Calculated properties

* tetragonal (P42/nmc) ZrO2 with Nd on 6.25% of the cation sites and compensating vacancies on 1.56% of the O sites, clamped to the polar phase's (111) plane at -2% biaxial strain, in its own lowest orientation, one quasi-random Zr30Nd2O63 cell: r2SCAN meta-GGA (remark: not checked against measurements; the tetragonal cell is distorted, and is tetragonal only on average) direction-averaged optical permittivity 5.01
* the reaction Mo(CH3NCH2)(N(CH3)2)3* → Mo(N(CH3)2)3* + CH3NCH2* on Si-terminated Mo5Si3(110): rev-vdW-DF2 (remark: this method puts whole depositions too far uphill) surface reaction energy ΔE, each adsorbate in its own cell -1.43 eV